crystal; symmetry; case; method; remark; result
adsorbed HCl on clean NiAl(110); -; associative (non-dissociative) adsorption at 1.08 nm⁻²; r2SCAN+rVV10; -; "net Bader charge on the adsorbate -0.09 e; work function change on adsorption 0.46 eV"
gas-phase ion-pair formation e⁻ + SiH2Et2 → SiHEt2⁺ + H⁻ + e⁻; -; -; B2GP-PLYP-D3(BJ)//ωB97X-D3(BJ); not checked against measurements; thermochemical threshold energy at 0 K 9.87 eV
zinc-blende SiGe; -; vacancy-P pair (Va_Si–P_Ge), chemically ordered alloy, most stable configuration at every charge state; DFT-HSE06; not checked against measurements; "relaxation volume (charge +1, Fermi level at the valence band top) -13.7 Å³; relaxation volume (charge +1, Fermi level at the conduction band bottom) -16.5 Å³; slope of the formation energy with tensile biaxial strain in the (001) plane (charge +1, Fermi level at the valence band top, minimum over orientations) 89 meV/%; slope of the formation energy with tensile biaxial strain in the (001) plane (charge +1, Fermi level at the valence band top, maximum over orientations) 105 meV/%; slope of the formation energy with tensile strain under uniaxial stress along [110] (charge +1, Fermi level at the valence band top, minimum over orientations) -21 meV/%; slope of the formation energy with tensile strain under uniaxial stress along [110] (charge +1, Fermi level at the valence band top, maximum over orientations) 119 meV/%"
Ru(0001) (clean surface); -; "C atom (bonded to H and 2 C, and to 2 Ru of the surface; one of 3 alike) of intact adsorbed Mo(C6H6)2, at a coverage of 0.99/nm²"; r2SCAN on r2SCAN+rVV10 geometries; "partly dissociated, with a bond stretched by over 18%; at best metastable, as a reacted form is lower"; "Bader charge of C (ground state) -0.17 e; Bader charge of C (with the core hole, counting its charge) -1.18 e; adsorbate's gain of Bader electrons with the core hole (which overstates the charge transfer) 0.90"
amorphous indium gallium zinc oxide (In:Ga:Zn = 1:1:2 in atomic ratio) with interstitial oxygen; -; at a site where it rests at charge 0 as a peroxide ion, with O bonded to Ga at 1.90 Å, In at 2.47 Å, and O bonded to Ga at 1.89 Å, Zn at 2.03 Å; DFT-HSE06; "a learned potential made the glass; not checked against measurements, and a related check on crystals missed; a single hole may be bound too weakly; one site in one model; includes a lasting rearrangement of the glass; a lower form of another sort isn't counted"; "transition level below conduction band (-1/-2) 1.66 eV; transition level above valence band (-1/-2) 0.90 eV"
C2H4 adsorbed on H-terminated Si(111), with one H on each top Si atom; -; associative (non-dissociative) adsorption at 0.87 nm⁻²; RPBE-D3//r2SCAN+rVV10; "not checked against measurements; at best metastable, as a reacted form is lower in r2SCAN+rVV10"; adsorption energy (negative if bound) -0.15 eV
single W atom adsorbed at a close-packed step of Cu(100); -; -; transition-state theory on r2SCAN+rVV10; "this method missed its lab check on barriers; the adatom is metastable, as it's lower once it enters or rearranges the surface; functionals disagree on its spin; the prefactor is assumed, and may be tenfold off"; "rate per path of descending the step by exchange (25 °C) 1.5e+06 s⁻¹; rate per path of descending the step by exchange (100 °C) 2.7e+07 s⁻¹; rate per path of descending the step by exchange (250 °C) 6.9e+08 s⁻¹; rate per path of descending the step by exchange (400 °C) 4.2e+09 s⁻¹"
clean RuAl(110) surface; -; "Br atom (bonded to 2 Ru and Al of the surface; one of 2 alike) of reacted SiBr4 (split into BrSi (on Ru), 2 × Br (on Al and Ru) and Br (on Ru)), at a coverage of 1.00/nm²"; PBEsol ΔSCF on r2SCAN+rVV10 geometries; "not checked against measurements; other products may be lower"; core-level Br 3d5/2 binding-energy shift (relative to Br bonded to Si in gaseous SiBr4, after adding the adsorbate-free surface's work function) -2.57 eV
amorphous 5:1:3 indium-gallium-zinc oxide; -; O atom (neighbours In at 2.03 Å (which has 6 O), In at 2.08 Å (6 O), Zn at 2.11 Å (5 O), In at 2.27 Å (6 O)), defect-free, melt-quenched sample 2; HSE06 ΔSCF on r2SCAN geometries; "not checked against measurements; a learned potential made the glass"; core-level O 1s binding-energy shift (relative to its element's mean in the defect-free film) 0.09 eV
cobalt monoaluminide; Pm-3m; C trapped at a vacancy of Co, C coordinated by 1 Co and 4 Al; DFT-r2SCAN; run without spin, though r2SCAN would give the crystal moments; "Bader charge of C -2.12 e; Bader volume of C 14.2 Å³"
(101)-oriented α-cristobalite SiO2 with 4.9 single surface silanol groups per square nanometer; -; "etch step (*O)HfF3 + HF(g) + H2O(g) → *OH + HfF4(g) + H2O(g) (HF breaking the last Hf-O back bond, with H2O as the proton's relay; once the site has reacted with 2 HF; Hf in place of the reacting Si atom; the site also has a dative bond to *OH), in-plane cell area of 1.63 nm²"; r2SCAN+rVV10; "this method missed its lab check on barriers; a barrierless path may exist; a higher saddle may lie on the way; the reference surface relaxed to a lower form; the saddle covers only a later part of the step"; "activation barrier (from the start of the path) 0.50 eV; transition-state energy (relative to the separated reactants) -1.10 eV; overall barrier (largest rise from any state to a later one, desorption included) 2.55 eV"
SiCH3 on the Si-terminated (10-12) surface of NbSi2; -; -; rev-vdW-DF2; -; "net Bader charge on the adsorbate -0.08 e; work function change on adsorption (one adsorbate per 1.53 nm²) -0.25 eV; highest harmonic wavenumber of the adsorbate 3024 cm-1"